Simulation summary

[PET-OMat-S (machine-learned potential)] Cd₇S₂Se₂Te₄Zn (Pm, #6): B_0 = 41 GPa
[PET-OMat-S+D3(BJ) (machine-learned potential)] AlAsGa₂In₂P₄ (Cm, #8): B_0 = 72 GPa
[SevenNet-0 (machine-learned potential)] Hf4Ti3N7 (R-3m): B_0 = 278 GPa
[GFN1-xTB (tight binding)] ordered In₀.₈Ga₀.₂P (R3m, #160): B_0 = 69 GPa
[MACE-MPA-0+D3(BJ) (machine-learned potential)] HfSn4S10 (C2/m): B_0 = 43 GPa
[DFT-PBEsol] C₃Ga₃In (P6̄m2, #187): B_0 = 130 GPa
[DFT-PBE] D03 Co₃Fe: B_0 = 196 GPa
[Stillinger-Weber (force field)] ordered HgSe₀.₈Te₀.₂ (I4̄m2, #119): B_0 = 49 GPa
[DFT-PBEsol] ordered KBr₀.₇₅Cl₀.₂₅ (Im3̄m, #229): B_0 = 19 GPa
[DFT-PBEsol] Ta3C2P (R32): B_0 = 258 GPa
[MACE-MPA-0 (machine-learned potential)] BiNbO₈Si₂ (I4̄m2, #119): B_0 = 176 GPa
[MACE-MPA-0 (machine-learned potential)] C₂CrMo₃N₂ (P3̄m1, #164): B_0 = 386 GPa